Crystal	System	Method	Remark	Result
interstitial oxygen in amorphous indium gallium zinc oxide (In:Ga:Zn = 3:2:1)	at a site where it rests at charge 0 as a peroxide ion, with O bonded to In at 2.35 Å, In at 2.38 Å, In at 2.44 Å, and O bonded to In at 2.13 Å, In at 2.17 Å, In at 2.43 Å	DFT-r2SCAN	a learned potential made the glass; not checked against measurements, and a related check on crystals missed; a single hole may be bound too weakly; one site in one model	transition level ε(−1/0) measured down from the CBM 0.83 eV; transition level ε(−2/−1) measured down from the CBM 0.79 eV; acceptor ionization energy (−1/0) 0.50 eV; transition level ε(−2/−1) measured from the VBM 0.55 eV
interstitial oxygen in amorphous indium gallium zinc oxide (In:Ga:Zn = 2:3:1)	at a site where it rests at charge 0 as a peroxide ion, with O bonded to Ga at 1.93 Å, In at 2.18 Å, In at 2.41 Å, and O bonded to Ga at 2.04 Å, Ga at 2.25 Å	DFT-r2SCAN	a learned potential made the glass; not checked against measurements, and a related check on crystals missed; the RPA puts such levels lower in energy; one site in one model	transition level ε(−2/0) measured down from the CBM 1.06 eV